Calculated properties

formula  case  method  remark  result
splitting of RhCl(CO)2* into RhCl(CO)* and CO* on the (211) face of rhodium with preadsorbed hydrogen at 11.2 × 10¹⁴ cm⁻²  lateral cell area: 1.07 nm²  harmonic transition-state theory on RPBE//rev-vdW-DF2  the barrier may be too high, as the path starts above the reactants' lowest state; may be too fast, as any rise to the separated fragments isn't counted  log10 k_fwd (s⁻¹) at 200 °C 9.2; log10 k_fwd (s⁻¹) at 300 °C 9.8; log10 k_fwd (s⁻¹) at 400 °C 10.3
CH2NCCH* dissociating to CHCN* + CH2* on Al/Cu-terminated θ-CuAl2 (101)  -  harmonic transition-state theory on optB88-vdW//rev-vdW-DF2  the same calculation in rev-vdW-DF2 missed its lab check on barriers  log10 k_fwd (s⁻¹) at 200 °C 2.7; log10 k_fwd (s⁻¹) at 300 °C 4.6; log10 k_fwd (s⁻¹) at 400 °C 6.0; lg(k_rev/s⁻¹) at 300 °C, site-normalised, unit coverages -1.3; log10 of the reaction probability per gas-surface collision at 300 °C 0.0